First-principles data

When W-doped α-Ga2O3 (space group R-3c), 1.56% W on the Ga sublattice, 6.5×10²⁰ cm⁻³ (neutral dopants in a periodic supercell, undoped r2SCAN lattice parameters, without SOC) is calculated with DFT (r2SCAN) (remark: not checked against measurements), the calculated mean energy of the majority-spin W d level in the gap (above the valence band edge) is 3.49 eV, the calculated bottom of the majority-spin W d level in the gap (above the valence band edge) is 3.45 eV, the calculated top of the majority-spin W d level in the gap (above the valence band edge) is 3.59 eV, the filling of the majority-spin W d level in the gap is 98 % and the share on W of the majority-spin W d level in the gap is 78 %.